Computed values

DFT (LDA) gives ZrPtSe4 (P2/m) a density of states N(E) averaged over approximately E_F ± 0.2 eV of 0.080 states/eV per atom.
PW91 predicts that the platinum nickel silicide PtNiSi2 (#26) (+3% biaxial strain in the (100) plane) has a density of states N(E) averaged over approximately E_F ± 0.2 eV of 0.296 states/eV per atom.
DFT-PBE gives Cu3Al2 intermetallic (#12) (+1.5% biaxial strain in the (001) plane) a density of states N(E) averaged over approximately E_F ± 0.2 eV of 0.200 states/eV per atom.
RPBE gives the hafnium zirconium selenide Hf2ZrSe6 (#164) (remark: doubtful) a density of states N(E) averaged over approximately E_F ± 0.2 eV of 0.275 states/eV per atom.